Simulation summary

Calculations on gaseous CH3OCF2 with ωB97M-V//ωB97X-D3(BJ) (remark: not checked against measurements) yield an adiabatic EA with rearrangement of the anion of 3.93 eV.

Calculations on gaseous Si(iPr)Cl (name: chloro(isopropyl)silicon) with ωB97M-V//ωB97X-D3(BJ) (remark: not checked against measurements) yield an adiabatic electron affinity of 0.84 eV.

With ωB97M-V//ωB97X-D3(BJ), we obtain for gaseous CF2SH (remark: not checked against measurements) an adiabatic electron affinity of 1.54 eV.

Calculations on gaseous HfI (name: hafnium monoiodide) with r2SCAN-D4//ωB97X-D3(BJ) (remark: not checked against measurements) yield an adiabatic electron affinity of 1.01 eV.

Calculations on gaseous CHF2CN (name: difluoroacetonitrile) with CCSD(T)//ωB97X-D3(BJ) (remark: not checked against measurements; the ion is at best metastable; a dipole-bound anion wouldn't show in this basis) yield an adiabatic EA with a considerably stretched optimized anion of -0.31 eV.

Calculations on gaseous WO(OH) (name: hydroxooxotungsten) with r2SCAN-D4//ωB97X-D3(BJ) (remark: not checked against measurements; a ground state's spin is unsure) yield an adiabatic electron affinity of 1.11 eV and a vertical detachment energy (VDE) of the anion of 1.20 eV.

With ωB97M-V//ωB97X-D3(BJ), we obtain for gaseous CH3SO3 (remark: not checked against measurements) an adiabatic electron affinity of 4.38 eV.

With PBE0-D3(BJ)//ωB97X-D3(BJ), we obtain for gaseous Mn(O2CH)2 (name: bis(formato)manganese) (remark: not checked against measurements; a ground state's spin is unsure) an adiabatic electron affinity of 0.57 eV and a vertical detachment energy (VDE) of the anion of 1.69 eV.

With r2SCAN-D4//ωB97X-D3(BJ), we obtain for gaseous GaMe3(PH3) (name: trimethyl(phosphine)gallium) (remark: not checked against measurements; the ion is at best metastable; a dipole-bound anion wouldn't show in this basis) an adiabatic electron affinity of 0.00 eV.

With ωB97M-V//ωB97X-D3(BJ), we obtain for gaseous SiF3(NEt2) (name: (diethylamino)trifluorosilane) (remark: not checked against measurements; the ion is at best metastable; a dipole-bound anion wouldn't show in this basis) an adiabatic electron affinity of -0.82 eV.

With ωB97M-V//ωB97X-D3(BJ), we obtain for gaseous SiF2(NH3) (name: amminedifluorosilicon) (remark: not checked against measurements; the ion is at best metastable; a dipole-bound anion wouldn't show in this basis) an AEA to a weakly bound anionic complex of fragments of -0.17 eV.

Calculations on gaseous InCl2(NHMe2) (name: dichloro(dimethylamine)indium) with ωB97M-V//ωB97X-D3(BJ) (remark: not checked against measurements) yield an adiabatic electron affinity of 2.67 eV.